## polar Pca2₁ ZrO$_{2}$ with cation-site Y and anion-site Cl fractions of 3.12% and 1.56% respectively, zero external stress, single Zr$_{31}$YO$_{63}$Cl SQS cell, concerted ferroelectric switching via tetragonal geometry
DFT (PBEsol) results
remark: the same calculation in r2SCAN+rVV10 missed its lab check; real films switch at far lower fields
forward intrinsic coercive field (maximum-slope estimate from the switching path): 11.6 MV/cm
intrinsic coercive field from the maximum slope of the switching path, backward: 11.0 MV/cm

## AlN (wurtzite), Li content 8.33% and Ta content 8.33% of cation sites, zero external stress, single Al$_{40}$Li$_{4}$Ta$_{4}$N$_{48}$ SQS cell, concerted ferroelectric switching via layered hexagonal geometry
r2SCAN+rVV10 results
remark: this method missed its lab check; real films switch at far lower fields
forward intrinsic coercive field (maximum-slope estimate from the switching path): 12.9 MV/cm
intrinsic coercive field from the maximum slope of the switching path, backward: 13.6 MV/cm